Simulation summary

InGaZnO$_{4}$ in the amorphous phase, O atom (bonded to 2 In and 1 Ga; 3.21 Å from the defect) at an O vacancy (charge 0; the missing O was bonded to 1 In, 1 Ga and 1 Zn; nearest metals Zn at 1.7 Å, Ga at 1.7 Å, In at 2.5 Å, Ga at 2.6 Å and In at 2.9 Å) / LAK on r2SCAN geometries (remark: such values missed their lab check; a learned potential made the glass; includes a lasting rearrangement of the glass) / ¹⁷O quadrupole coupling C_Q (eQV_zz/h) 5.20 MHz